Calculated properties

Q: What does TASK give for a C dangling bond (three Si back bonds) near the interface of SiO₂ with the polar faces of 4H-SiC (in the 4H-SiC, 1.0 Å away from interface 2 with SiO₂, C face (000-1)) (remark: one site in one model; one charge is only metastable; the same calculation in HSE06 failed its lab check)?
A: The ε(+1/0) − E_VBM, 4H-SiC is -0.34 eV.